gas-phase OH⁺ formation via e⁻ + NbO(OH) → NbO + OH⁺ + 2e⁻ | r²SCAN-D4//ωB97X-D3(BJ) (remark: not checked against measurements) | thermochemical threshold energy at 0 K 17.63 eV
gas-phase dissociative electron attachment e⁻ + TiCl(OMe) → Ti(OMe)⁻ + Cl | CCSD(T)//ωB97X-D3(BJ) (remark: not checked against measurements) | thermochemical threshold energy at 0 K 4.57 eV
gas-phase ion-pair formation e⁻ + MePO3H2 → CH2P(O)(OH)2⁺ (rearranged) + H⁻ + e⁻, parent molecule: methylphosphonic acid | B2GP-PLYP-D3(BJ)//ωB97X-D3(BJ) (remark: not checked against measurements) | thermochemical threshold energy at 0 K 12.07 eV
gas-phase ion-pair formation e⁻ + NiMe2 → NiMe⁺ + CH3⁻ + e⁻ | PBE0-D3(BJ)//ωB97X-D3(BJ) (remark: not checked against measurements; a ground state's spin is unsure) | thermochemical threshold energy at 0 K 9.86 eV
gas-phase dissociative ionization e⁻ + B(allyl)Cl2 → B(allyl)Cl⁺ + Cl + 2 e⁻ | r²SCAN-D4//ωB97X-D3(BJ) (remark: not checked against measurements) | thermochemical threshold energy at 0 K 11.68 eV
the gas-phase dissociative ionization e⁻ + InMe3(NMe3) → InMe3⁺ + NMe3 + 2 e⁻ | B2GP-PLYP-D3(BJ)//ωB97X-D3(BJ) (remark: not checked against measurements) | thermochemical threshold energy at 0 K 8.84 eV
the gas-phase ion-pair formation e⁻ + CS2 → CS⁺ + S⁻ + e⁻ | B2GP-PLYP-D3(BJ)//ωB97X-D3(BJ) (remark: not checked against measurements; spin-contaminated) | thermochemical threshold energy at 0 K 14.11 eV
gas-phase dissociative electron attachment e⁻ + TiCl2(NMe2)2 → TiCl2(NMe2) + NMe2⁻ | PBE0-D3(BJ)//ωB97X-D3(BJ) (remark: not checked against measurements) | thermochemical threshold energy at 0 K 2.64 eV
gas-phase dissociative electron attachment e⁻ + TeH(tBu) → Te(tBu)⁻ + H | r²SCAN-D4//ωB97X-D3(BJ) (remark: not checked against measurements) | thermochemical threshold energy at 0 K 0.93 eV
gas-phase dissociative ionization e⁻ + Rh(MeCp) → Rh⁺ + MeCp + 2 e⁻ | B2GP-PLYP-D3(BJ)//ωB97X-D3(BJ) (remark: not checked against measurements; an atom's spin-orbit lowering may be too small) | thermochemical threshold energy at 0 K 10.54 eV
O⁺ fragment ion production via e⁻ + RhO3 → RhO2 + O⁺ + 2e⁻ in the gas phase | ωB97M-V//ωB97X-D3(BJ) (remark: not checked against measurements; unsure, as CCSD(T) disagrees; the double hybrid and the other functionals disagree; spin-contaminated) | thermochemical threshold energy at 0 K 16.64 eV
capture of a free electron by vapor-phase CH2CHO with dissociation to HCO⁻ + CH2, parent molecule: vinoxy radical | B2GP-PLYP-D3(BJ)//ωB97X-D3(BJ) (remark: not checked against measurements) | thermochemical threshold energy at 0 K 3.93 eV